Calculated properties

1. YMnFeSi2 (yttrium manganese iron silicide) [#5]: PET-OMat-S (machine-learned potential) bulk modulus 129 GPa
2. intermetallic LaIn2 [#65]: SevenNet-l3i5 (machine-learned potential) elastic constant C44 18.16 GPa, Poisson's ratio (Hill average) 0.371, longitudinal speed of sound in a polycrystal 2.758 km/s, transverse speed of sound in a polycrystal 1.250 km/s, elastic Debye temperature 137.8 K
3. SrCaAu4Sn4 [P4mm]: PBEsol (remark: doubtful: the k-mesh, or the interpolation on it, may be too coarse) density of states within about 0.2 eV of the Fermi level 0.400 states/eV per atom
4. Fe4Ag3Pt2 [Imm2]: r2SCAN formation energy 0.07 eV per atom
5. Ba2PbMoO6 (barium lead molybdenum oxide) [#87]: r2SCAN volume 16.0 Å³ per atom
6. Sr3RuO6 (strontium ruthenium oxide) [#12]: PBEsol+DMFT largest lasting moment of a d shell in the paramagnet 1.469 μB, largest instantaneous moment of a d shell 2.118 μB, mass enhancement of the quasiparticles 2.369
7. Rb2AgBr7 (rubidium silver bromide) [#139]: PET-MAD-S 1.6 (machine-learned potential) formation energy -1.04 eV per atom
8. Ta2CuCS2 [#156]: r2SCAN density of states within about 0.2 eV of the Fermi level 0.220 states/eV per atom, shear modulus (Hill average) 80.08 GPa, Young's modulus (Hill average) 207.6 GPa, elastic constant C11 280.1 GPa, elastic constant C12 98.06 GPa, elastic constant C13 116.6 GPa
9. Cu3AsS4 [#7]: PBEsol+DMFT computed band gap 0.00 eV; vs measured: Cu3AsS4 (phase not stated): band gap = 1.24 eV (298 K)
10. intermetallic HfTiAg3 [#99]: PET-OMat-S (machine-learned potential) elastic constant C44 68.06 GPa, Poisson's ratio (Hill average) 0.352
11. intermetallic Ni2CuSn [#225], shear strain of +1.5% between the [110] and [001] directions: LDA computed band gap 0.00 eV
12. CrTeBr [#160]: LDA magnetic moment 1.00 μB per atom